With LDA, we obtain for an isolated sheet of WNbS4 (+4% biaxial strain in its plane) an E_vac − EF of 6.28 eV.
With LDA, we obtain for an isolated sheet of molybdenum ditelluride (+6% uniaxial strain along a shortest lattice vector) an E_vac − EF of 4.99 eV.
Calculations on an isolated sheet of carbon with LDA (remark: doubtful) yield an E_vac − EF of 4.49 eV.
Calculations on a sheet of MoReS4 (-0.8% biaxial strain in its plane) with LDA+SOC yield an E_vac − EF of 4.79 eV.